DFT results

Within TASK, a C dangling bond (backed by three Si) with Al in place of the C near the interface of SiO2 on the polar faces of 4H-SiC (0.9 Å into the 4H-SiC from interface 2, the C face, (000-1), of 4H-SiC against SiO2) (remark: one site in one model; includes a wider rearrangement of the stack; its depth differs with its charge; the same calculation in HSE06 missed its lab check) is found to have a transition level above valence band of 4H-SiC (+4/+2) of 0.39 eV, a transition level above valence band of 4H-SiC (+2/+1) of 1.19 eV and a transition level above valence band of 4H-SiC (+1/0) of 0.99 eV.